Computed values

crystal & symmetry & case & method & Sb isomer shift δ (vs. InSb) [mm/s] & e²qQ for Sb [mm/s] & electric field gradient (EFG) V$_{zz}$ at antimony nuclei [×10²¹ V/m²] & asymmetry parameter of the electric field gradient at Sb \\
\hline
Ag$_5$SbS$_6$ & #12 & 121Sb Mössbauer spectroscopy & r2SCAN & 0.52 & -0.65 & 1.48 & 0.71 \\